First-principles data

Formula; Space group; System; Method; Remark; Result
TaP; I41md; Sn substituting for Ta, 1 in 18; r²SCAN; doubtful: the k-mesh, or the interpolation on it, may be too coarse; lattice constant c 11.47 Å
Fe3Co3Ni2; R-3m; Pt substituting for Ni, 25% Pt; r²SCAN; doubtful: two programs disagree under PBEsol; lattice constant c 48.51 Å
La2PdAl2; C2/m; Ga substituting for Al (4-fold site), 1 in 12; r²SCAN; doubtful: two programs disagree under PBEsol; lattice constant c 10.38 Å
tetragonal BaCu2O2; I41/amd; Re at the Cu position, 25% Re; HSE06; -; "lattice constant c 10.90 Å; mean distance from the doped site to its 2 nearest neighbours 1.790 Å; change in volume per atom 7.602 %"
chalcopyrite silver aluminum diselenide; -; C at the Se position, 1 in 16; HSE06; -; "lattice constant c 10.87 Å; mean distance from the doped site to its 4 nearest neighbours 2.075 Å; change in volume per atom -4.003 %"
rutile SnO2; P42/mnm; Se substituting for O, 12.5% Se; HSE06; -; "lattice constant c 3.215 Å; mean distance from the doped site to its 3 nearest neighbours 2.493 Å; change in volume per atom 14.89 %"
laitakarite (Bi4Se3); -; In at the Bi position (6-fold site), 1 in 16; r2SCAN+D3(BJ); doubtful; lattice constant c 40.76 Å
tetragonal Ni3Fe; P4/nmm; Pd at the Ni position (site 1 of 3), 16.7% Pd; r²SCAN; doubtful; lattice constant c 14.30 Å